formula & symmetry & theory & calculated band gap [eV] \\
\hline
LaCdPS & R-3m & B3PW91 & 1.83 \\
cesium silver copper telluride (Cs2AgCuTe2) & P-6m2 & AM05 & 0.63 \\
Ga3SSe2 & P3m1 & vdW-DF-cx & 1.04 \\
magnesium mercury zinc sulfide (Mg3HgZn2S6) & Cm & evGW@r2SCAN & 3.66 \\